Task: estimate the SevenNet-l3i5 (machine-learned potential) result for orthorhombic LiAlSn2O6 (space group Pmm2).
Answer: ΔHf -1.74 eV per atom

Task: estimate the HSE result for Ti4N3O (space group Cmmm).
Answer: ΔHf -2.03 eV per atom

Q: What does r²SCAN+D3(BJ) give for monoclinic V4SeS3Te4 (space group Cm)?
A: The ΔHf is -0.73 eV per atom.

Q: What does MACE-MPA-0 (machine-learned potential) give for cubic LaGaO3 (space group Pm-3m)?
A: The ΔHf is -2.78 eV per atom.

Task: estimate the BLYP result for tetragonal VFeGa (space group I4mm).
Answer: ΔHf -0.04 eV per atom

Task: estimate the vdW-DF-C09 result for rhombohedral ZnIrF6 (space group R-3) (remark: doubtful: it includes the strain energy of another functional's geometry).
Answer: ΔHf -1.90 eV per atom

Task: estimate the r²SCAN result for Cr2GeN (space group P63/mmc).
Answer: ΔHf -0.30 eV per atom

Task: estimate the r²SCAN result for BaCaHf2O6 (space group Pmm2).
Answer: ΔHf -3.68 eV per atom

Task: estimate the LDA result for tetragonal SrPtMnGe2 (space group I-4m2) (remark: doubtful).
Answer: ΔHf -0.53 eV per atom

Task: estimate the GAM result for hexagonal W2Fe3As (space group P6_3/mmc) (remark: doubtful: it includes the strain energy of another functional's geometry).
Answer: ΔHf 0.05 eV per atom

Q: What does PET-MAD-S 1.6 (machine-learned potential) give for orthorhombic SrCa2WN4 (space group Pmn2_1)?
A: The ΔHf is -1.26 eV per atom.

Task: estimate the N12 result for BaCaAl4Se4Te4 (space group C222).
Answer: ΔHf -0.91 eV per atom

Task: estimate the GGA-PBEsol result for rhombohedral Eu3SnSeTe3 (space group R3m).
Answer: ΔHf -1.39 eV per atom

Task: estimate the r²SCAN+D3(BJ) result for monoclinic TeAsI (space group C2/m).
Answer: ΔHf -0.24 eV per atom

Task: estimate the GGA-PBEsol result for tetragonal MnPt7 (space group I4/mmm).
Answer: ΔHf -0.16 eV per atom

Q: What does PBEsol+D3 give for orthorhombic BaAg2 (space group Cmmm) (remark: doubtful: it includes the strain energy of another functional's geometry)?
A: The ΔHf is -0.19 eV per atom.

Q: What does PET-OMat-S (machine-learned potential) give for monoclinic Cd4S3Te (space group C2/m)?
A: The ΔHf is -0.43 eV per atom.

Task: estimate the revTPSS result for orthorhombic Ca3PbSe4 (space group Imma) (remark: doubtful: it includes the strain energy of another functional's geometry).
Answer: ΔHf -1.75 eV per atom

Q: What does MS1 give for BaSr2SnO (space group P4/mmm)?
A: The ΔHf is -1.52 eV per atom.

Q: What does GGA-PBEsol give for trigonal Mg4Hg2STe5 (space group P3m1)?
A: The ΔHf is -0.56 eV per atom.

Task: estimate the HSE result for Cd8Te3Se5 (space group Cm) (remark: doubtful: it includes the strain energy of another functional's geometry).
Answer: ΔHf -0.57 eV per atom

Q: What does r²SCAN+rVV10 give for CdBi2O4 (space group C2/m)?
A: The ΔHf is -1.22 eV per atom.

Task: estimate the rev-vdW-DF2 result for orthorhombic NbV2C (space group Cmcm).
Answer: ΔHf -0.39 eV per atom

Task: estimate the MACE-MPA-0 (machine-learned potential) result for tetragonal Ti2MnIn (space group P4/mmm) (remark: doubtful: it relaxed to a cell whose proportions differ from the given one's by over 8%).
Answer: ΔHf -0.24 eV per atom